Simulation summary

GST124 (GeSb2Te4) (space group No. 119), in the unit cell of SnSb2Te4
functional: DFT (PBEsol)
mean NN distance: 3.031 Å
mean distance d_avg of the 6 nearest atoms from the Ge site: 3.041 Å

3C-silicon carbide (space group No. 216), [001]–[110] shear strain: +3.6%
functional: DFT (PBE)
mean NN distance: 1.880 Å
minimum first-shell coordination distance d_min of Si: 1.880 Å
maximum distance from Si to its first-shell neighbors: 1.920 Å